{"formula": "CoNi3Si8", "sg": "No. 47", "case": "[001] axis strained uniaxially by +2.4%", "xc": "GFN1-xTB (tight binding)", "volume [Å³/atom]": 15}
{"formula": "BiIn2GaO6", "sg": "R3", "xc": "MACE-MPA-0+D3(BJ) (machine-learned potential)", "remark": "without LO-TO splitting", "highest zone-center phonon [cm-1]": 595}
{"formula": "Hf3Nb2O10", "sg": "No. 139", "xc": "LDA", "remark": "doubtful: it includes the strain energy of another functional's geometry", "formation energy [eV/atom]": -3.4}
{"formula": "L12 NiAu3", "case": "[110] axis strained uniaxially by -1.5%", "xc": "PBEsol", "density [g/cm³]": 17.29, "mean distance to the nearest neighbour [Å]": 2.765, "shortest distance from Au to its first shell of neighbours [Å]": 2.765, "longest distance from Au to its first shell of neighbours [Å]": 2.815, "mean transverse strain [%]": 0.624}